{"formula": "In2GaAlO6", "sg": "R3", "case": "-2.25% uniaxial strain along [1-100]", "xc": "MACE-MPA-0 (machine-learned potential)", "energy relative to the unstrained cell [meV/atom]": 4.280, "uniaxial stress, positive in tension [GPa]": -5.570}
{"formula": "orthorhombic ordered Sn0.375Ge0.375Si0.25", "sg": "Pmm2", "case": "-1% uniaxial strain along [010]", "xc": "DFT (PBEsol)", "energy relative to the unstrained cell [meV/atom]": 0.876, "uniaxial stress, positive in tension [GPa]": -1.012}
{"formula": "orthorhombic Sr2BiTaO6", "sg": "Amm2", "case": "+1% biaxial strain in the (010) plane", "xc": "DFT (PBEsol)", "energy relative to the unstrained cell [meV/atom]": 0.711, "mean in-plane stress, positive in tension [GPa]": 0.868}
{"formula": "rhombohedral Mg3ZnSn2O8", "sg": "R-3m", "case": "-0.8% uniaxial strain along [0001]", "xc": "rigid-ion Morse (force field)", "energy relative to the unstrained cell [meV/atom]": 0.539, "uniaxial stress, positive in tension [GPa]": -1.867}